NaSbTe2 (R-3m) by r2SCAN+rVV10 → E_f -0.5 eV atom⁻¹
cubic K8Li6Be6GeF30 (Pm-3) by r2SCAN+rVV10 → theoretical density 2.16 g/cc, energy above the lowest-energy combination of other phases 23 meV atom⁻¹, atomisation energy per atom 4.68 eV atom⁻¹